* BaScIn2 (space group P4/mmm), on the lattice of BaYIn2: HSE06 hybrid DFT electronic density of states near the Fermi level (within about 0.2 eV) 0.628 states/eV per atom, ⟨v_F⟩ 5.170 10⁵ m/s
* Mg2YAg (space group F-43m): rev-vdW-DF2 electronic density of states near the Fermi level (within about 0.2 eV) 0.601 states/eV per atom, ⟨v_F⟩ 4.652 10⁵ m/s